Simulation summary

HCOOH* → HCOO* + H* on Ru(10-15) at a DMBD precoverage of 1.2 nm⁻² (1.69 nm² cell, dmbd: 2,3-dimethylbutadiene) was studied in rev-vdW-DF2, where its O-H bond length in the transition state (breaking bond) equals 1.32 Å, its TS imaginary mode frequency with a frozen slab (absolute value) equals 1084 cm⁻¹, its q_ads(TS), net Bader charge equals -0.38 e and its zero-point energy correction to the forward activation energy equals -0.18 eV. the reaction CH3CHOH* → CH3CHO* + H* on Ni(111) was studied in rev-vdW-DF2, where its O-H bond length in the transition state (breaking bond) equals 1.40 Å, its TS imaginary mode frequency with a frozen slab (absolute value) equals 1220 cm⁻¹, its q_ads(TS), net Bader charge equals -0.29 e and its zero-point energy correction to the forward activation energy equals -0.23 eV. Within rev-vdW-DF2, the reaction CH3CH(CH3)OH* → CH3CH(CH3)O* + H* on Pt(111) is found to have an O-H bond length in the transition state (breaking bond) of 1.68 Å, a TS imaginary mode frequency with a frozen slab (absolute value) of 366 cm⁻¹, a q_ads(TS), net Bader charge of -0.10 e and a zero-point energy correction to the forward activation energy of -0.20 eV. Within rev-vdW-DF2, the surface reaction CH3OH* → CH3O* + H* over Ir(111) in the presence of 1.9 adsorbed acac groups per nm² (1.61 nm² cell, acac: acetylacetonate) (remark: the barrier may be too high, as the path starts above the reactants' lowest state) is found to have an O-H bond length in the transition state (breaking bond) of 1.41 Å, a TS imaginary mode frequency with a frozen slab (absolute value) of 997 cm⁻¹, a q_ads(TS), net Bader charge of -0.22 e and a zero-point energy correction to the forward activation energy of -0.21 eV.